Compound & Space group & Functional & Remark & Result \\
\hline
Fe4Ni & R-3m & EAM (force field) & - & elastic stiffness constant C44 58.39 GPa; Poisson's ratio ν_H in the Hill approximation 0.317; polycrystalline longitudinal sound velocity 5.619 km s⁻¹; shear sound speed (polycrystalline) 2.910 km s⁻¹; Θ_D (elastic) 427.3 K \\
InAlO3 & P63/mmc & PET-MAD-S 1.6 (machine-learned potential) & - & elastic stiffness constant C44 125.2 GPa; Poisson's ratio ν_H in the Hill approximation 0.290; polycrystalline longitudinal sound velocity 7.603 km s⁻¹; shear sound speed (polycrystalline) 4.133 km s⁻¹; Θ_D (elastic) 619.8 K \\
CdZn5S3Se3 & P3m1 & Stillinger-Weber (force field) & - & elastic stiffness constant C44 33.90 GPa \\
ScGa3O6 & P-3m1 & MACE-MPA-0 (machine-learned potential) & - & elastic stiffness constant C44 97.40 GPa; Poisson's ratio ν_H in the Hill approximation 0.310; polycrystalline longitudinal sound velocity 7.202 km s⁻¹; shear sound speed (polycrystalline) 3.779 km s⁻¹; Θ_D (elastic) 565.9 K \\
Cs2LiLaCl6 & P4/mmm & PET-MAD-S 1.6 (machine-learned potential) & - & elastic stiffness constant C44 9.84 GPa \\
1T-hafnium(IV) selenide & - & PET-OMat-S+D3(BJ) (machine-learned potential) & - & elastic stiffness constant C44 16.83 GPa; Poisson's ratio ν_H in the Hill approximation 0.209 \\
Ti6GaAlC2 & P4/mmm & MACE-MPA-0 (machine-learned potential) & - & elastic stiffness constant C44 84.14 GPa \\
Ti2NbCN2 & P3m1 & MACE-MPA-0 (machine-learned potential) & - & elastic stiffness constant C44 194.1 GPa; Poisson's ratio ν_H in the Hill approximation 0.257; polycrystalline longitudinal sound velocity 8.917 km s⁻¹; shear sound speed (polycrystalline) 5.097 km s⁻¹; Θ_D (elastic) 778.3 K \\
KTlCl2 & P-3m1 & PET-MAD-S 1.6 (machine-learned potential) & - & elastic stiffness constant C44 12.71 GPa; Poisson's ratio ν_H in the Hill approximation 0.286; polycrystalline longitudinal sound velocity 2.829 km s⁻¹; shear sound speed (polycrystalline) 1.548 km s⁻¹; Θ_D (elastic) 161.4 K \\
Ti4HfCN4 & R3m & PET-MAD-S 1.6 (machine-learned potential) & - & elastic stiffness constant C44 189.8 GPa \\
InGaSeTe & P-6m2 & PBE+D3 & doubtful & elastic stiffness constant C44 8.09 GPa; Poisson's ratio ν_H in the Hill approximation 0.275 \\
ScGaAl2O6 & R3 & MACE-MPA-0 (machine-learned potential) & - & elastic stiffness constant C44 95.59 GPa; Poisson's ratio ν_H in the Hill approximation 0.276; polycrystalline longitudinal sound velocity 8.537 km s⁻¹; shear sound speed (polycrystalline) 4.752 km s⁻¹; Θ_D (elastic) 738.4 K \\